Computed values

K4CaMn3F12 in Im-3m was studied in HSE, where its sizes of the largest moments within atomic spheres (Mn) equals 4.21 μB.
Ni2PdPt in Pmmm was studied in r²SCAN, where its states at Fermi level with spin-orbit coupling equals 1.21 per eV per atom.
Ga$_{2}$Zr$_{3}$ in P4/mbm, #127 was studied in r²SCAN, where its largest spin moment within a sphere equals 0.57 μB.
Within r²SCAN, ScAuIn2 in I4/mmm is found to have a reflectance (450 nm) of 58 %, a reflectance (550 nm) of 65 %, a reflectance (633 nm) of 69 % and a reflectance (650 nm) of 69 %.
ScF3 in R-3c was studied in r²SCAN, where its nearest neighbours (Sc–F) equals 2.02 Å.
Within r2SCAN+rVV10, Cs2LaYSe4 in P-3m1 is found to have an electron mass (in the ab plane) of 0.55 m_e and an electron mass (along c) of 0.64 m_e.
Within r²SCAN, SmSF in P4/nmm is found to have an elastic constant (C11) of 188 GPa, an elastic constant (C12) of 73.3 GPa, an elastic constant (C13) of 79.7 GPa, an elastic constant (C33) of 168 GPa, an elastic constant (C44) of 58.4 GPa and an elastic constant (C66) of 74.9 GPa.
Within r2SCAN+rVV10, C12H15FN2O4 in C2 is found to have an electron effective mass of 12.00 m_e.